{"compound": "adsorbate-free TiN(100)", "system": "one impact of a neutral 15 eV Ar atom, incident along the normal, aimed at a point 0.1 Å from the highest Ti atom, on a line that passes 0.10 Å from Ti 0.2 Å below the top and 0.10 Å from N 2.2 Å below the top, slab at 0 K, at the moment of the greatest force on the projectile", "method": "PBEsol on r2SCAN geometries", "remark": "not checked against measurements; one trajectory, not a mean", "PE vs. resting slab + distant projectile [eV]": 9.21}